Ag3 Pd1 Zn6 in P21/m, #11 was studied in r2SCAN, where its states at the Fermi level equals 0.25 per eV per atom. Br5 Cs3 Fe1 in I4/mcm, #140 was studied in r2SCAN+U+rVV10, where its elastic constant (C11) equals 21.0 GPa, its elastic constant (C12) equals 8.1 GPa, its elastic constant (C13) equals 11.8 GPa, its elastic constant (C33) equals 23.0 GPa, its elastic constant (C44) equals 11.7 GPa and its elastic constant (C66) equals 8.9 GPa. Br6 Mn1 Ni1 Rb2 in Fm-3m, #225 was studied in r2SCAN+U+rVV10, where its magnetisation equals 0.12 T. 1212-type TlBa2YCu2O7 was studied in r2SCAN+U, where its energy above hull equals 0.0 meV/atom, its density equals 7.20 g/cm³ and its formation energy with spin-orbit coupling equals -2.124 eV/atom.